DFT results

formula & system & theory & remark & ¹⁷O quadrupolar coupling constant C_Q [MHz] & quadrupole asymmetry parameter η \\
\hline
a-InGaZnO4 & O atom (bonded to 2 In, 1 Ga and 1 Zn; 3.35 Å from the defect) at an O vacancy holding one H (charge +1; as H on metal; the missing O was bonded to 3 In and 1 Ga; nearest metals In at 2.2 Å, Ga at 2.3 Å, In at 2.3 Å, In at 2.7 Å and Ga at 3.6 Å) & DFT-r2SCAN & such values missed their lab check; a learned potential made the glass & -2.15 & 0.49 \\